Within r2SCAN+rVV10, a bilayer of α-In2Se3-type In2S3 (fourfold side up) on α-In2Se3-type In2S3 (fourfold side down) with its upper layer shifted 5/12 of the cell's long diagonal from AbBcA AcBbA stacking (at +2% biaxial strain, sites lettered from the bottom, anions in capitals, AbBcA BaCcB is at 1/3) (remark: not checked against measurements) is found to have a total energy relative to the AbBcA BaCcB stacking of 12.92 meV per unit cell, a vertical distance between the nearest atomic planes of adjacent layers of 3.008 Å and a ΔV (top vacuum − bottom vacuum) of -4.5 mV.